First-principles data

When AgSb2As (space group P4mm) is calculated with r2SCAN meta-GGA, the volumetric mass density is 7.28 g/cm³.

When NaBaAs2 (space group Pnma, No. 62) is calculated with r2SCAN+rVV10, the real part of the dielectric function at 633 nm is 5.7 and the imaginary relative permittivity (2nk) at 633 nm is 2.6.